We ran DFT (r2SCAN) on triclinic Ni$_4$CuAg (P$\bar{1}$) and found that its calculated band gap is 0.00 eV.
We ran r2SCAN+rVV10 on a Br$_{Te}$ center in 1T-SiTe$_2$ (site fraction 1/18) and found that its density of states within about 0.4 eV of the Fermi energy is 0.336 states/eV per atom.
When the (010) surface of MgZnSe2 (Pmc21) (21.3 Å film) is calculated with hybrid DFT (HSE06), the mean NN distance is 2.488 Å, the slab thickness d between the centres of the outermost atoms is 19.41 Å and the minimum nearest-neighbour distance is 2.459 Å.
When Cs2Hg2Br2ICl3 (Pm) is calculated with DFT-PBEsol, the electron effective mass m* is 0.46 m_e.